Computed values

adsorbed CHCCH species on the N-terminated (10-11) facet of ε-phase TaN | rev-vdW-DF2 | shortest C–Ta bond length between adsorbate and surface: 2.20 Å | shortest C–N bond length between adsorbate and surface: 1.47 Å | internal C-H bond length of the adsorbate: 1.10 Å | longest C-C bond length in the adsorbate: 1.46 Å